{"compound": "wurtzite CdSe", "system": "with the lattice vectors of CdS", "method": "PBE", "remark": "doubtful", "mean clamped-ion dielectric constant": 7.326, "static refractive index n(0) averaged over directions": 2.707, "observed": "unstrained CdSe (P63mc): refractive index = 2.5 (300 K); unstrained CdSe (wurtzite, P63mc): electronic permittivity = 6.1 (directional average)"}
{"compound": "ZrTiGe2", "space_group": "P4/mmm", "method": "LDA", "bulk modulus K [GPa]": 125}
{"compound": "AlB3N4", "space_group": "Pmm2", "method": "PBE+D3(BJ)", "unit-cell edge length a [Å]": 2.639, "unit-cell parameter b [Å]": 6.643, "unit-cell edge length c [Å]": 4.705, "density [g/cm3]": 2.324, "average nearest-neighbor distance ⟨dNN⟩ [Å]": 1.499}
{"compound": "orthorhombic NbWO5", "space_group": "Pmmm", "method": "PET-OMat-S (machine-learned potential)", "remark": "without LO-TO splitting", "ω_max(Γ) [1/cm]": 742}